BaGaPd₂ [P6₃/mmc], (10-10) face, slab thickness = 7.6 Å / HISS (remark: doubtful: it includes the strain energy of another functional's geometry) / γ_surf 1.0 J/m^2
Ca3N2 [P-3m1], (11-20) surface, 11.5 Å film / HSEsol (remark: doubtful: it includes the strain energy of another functional's geometry) / γ_surf 1.2 J/m^2